{"compound": "hexagonal CaZn2O3", "space_group": "P6_3mc", "method": "GGA-PBEsol", "electron effective mass m* [m_e]": 0.24}